Formula, Symmetry, Case, Functional, Result
Bi2GeTe4, #166, -, Boltzmann equation in r2SCAN+rVV10, "mean width of the phonons, as a share of their frequency, at 300 K by the Boltzmann equation in r2SCAN 8.67 %"
BiSb3S6, #11, -, Boltzmann equation in r2SCAN+rVV10, "mean width of the phonons, as a share of their frequency, at 300 K by the Boltzmann equation in r2SCAN 9.28 %"
Cs2Te3, Cmc21, -, Boltzmann equation in r2SCAN, "mean width of the phonons, as a share of their frequency, at 300 K by the Boltzmann equation in r2SCAN 4.69 %"
Hg2CdSe3, #44, "temperature: 300, grain: 20", Boltzmann equation in r2SCAN, "mean width of the phonons, as a share of their frequency, at 300 K by the Boltzmann equation in r2SCAN 7.15 %; share of the lattice thermal conductivity that is tunnelling between modes at 300 K by the Boltzmann equation in r2SCAN 14.57 %"
LiGeSbTe3, #156, -, Boltzmann equation in r2SCAN+rVV10, "mean width of the phonons, as a share of their frequency, at 300 K by the Boltzmann equation in r2SCAN 10.98 %"
TbCuOS, #129, -, Boltzmann equation in r2SCAN, "mean width of the phonons, as a share of their frequency, at 300 K by the Boltzmann equation in r2SCAN 10.60 %"
Li2Cd5O5, #38, temperature: 300, Boltzmann equation in r2SCAN, "mean width of the phonons, as a share of their frequency, at 300 K by the Boltzmann equation in r2SCAN 4.21 %; share of the lattice thermal conductivity that is tunnelling between modes at 300 K by the Boltzmann equation in r2SCAN 7.01 %"
elpasolite-type K2NaGaF6, -, -, Boltzmann equation in r2SCAN, "mean width of the phonons, as a share of their frequency, at 300 K by the Boltzmann equation in r2SCAN 19.24 %"
LiSmSe2, #166, -, Boltzmann equation in r2SCAN, "mean width of the phonons, as a share of their frequency, at 300 K by the Boltzmann equation in r2SCAN 16.80 %"
Zn2PBr, #122, -, Boltzmann equation in r2SCAN, "mean width of the phonons, as a share of their frequency, at 300 K by the Boltzmann equation in r2SCAN 8.49 %"
Ag2ZnSiO4, Pc, -, Boltzmann equation in r2SCAN, "mean width of the phonons, as a share of their frequency, at 300 K by the Boltzmann equation in r2SCAN 8.47 %"
BaAgSeF, P4/nmm, -, Boltzmann equation in r2SCAN, "mean width of the phonons, as a share of their frequency, at 300 K by the Boltzmann equation in r2SCAN 8.76 %"
CeHf7O16, P-1, -, Boltzmann equation in r2SCAN, "mean width of the phonons, as a share of their frequency, at 300 K by the Boltzmann equation in r2SCAN 1.90 %"
tetragonal perovskite TiSnO3, P4mm, -, Boltzmann equation in r2SCAN, "mean width of the phonons, as a share of their frequency, at 300 K by the Boltzmann equation in r2SCAN 10.90 %"
cubic HgTe, #216, -, Boltzmann equation in r2SCAN, "mean width of the phonons, as a share of their frequency, at 300 K by the Boltzmann equation in r2SCAN 8.30 %"
wurtzite LiCl, -, -, Boltzmann equation in r2SCAN, "mean width of the phonons, as a share of their frequency, at 300 K by the Boltzmann equation in r2SCAN 2.57 %"